Calculated properties

formula	space group	theory	permittivity at 633 nm (ε1)	permittivity at 633 nm (ε2)
V2PdPt	Cmmm	r²SCAN	7.4	33
tetragonal Sr5Mg3	P4/mmm, No. 123	r²SCAN	-6.0	4.5
rhombohedral CaIn2N2	R-3m, No. 166	r²SCAN	7.8	12
Ba2MgAu3Bi4	P-4m2	r2SCAN+rVV10	4.7	19
tetragonal ThRuAsN	P4/nmm, No. 129	r²SCAN	9.0	20
monoclinic Pd6AuIn2	C2/m, No. 12	r²SCAN	-8.5	14
monoclinic Rh2CuAl8	C2/m, No. 12	r²SCAN	0.66	24
Sr3Au4As2	C2/m	r2SCAN+rVV10	11	14
tetragonal Nb2RuB2	P4/mnc, No. 128	r²SCAN	6.7	22
orthorhombic V2Rh5Ir	Amm2, No. 38	r²SCAN	4.1	69
hexagonal Ba2In6Ga3	P-62m, No. 189	r²SCAN	-2.3	32
GdTe	Fm-3m	r2SCAN+rVV10	-3.0	3.5